SeTeZn2 (P3m1, No. 156), ε_biax = -0.5% in the (11-20) plane
functional: PBEsol+U
computed smallest direct gap: 0.790 eV
experiment: unstrained ZnSe0.5Te0.5 (alloy, F-43m): band gap = 2.12 eV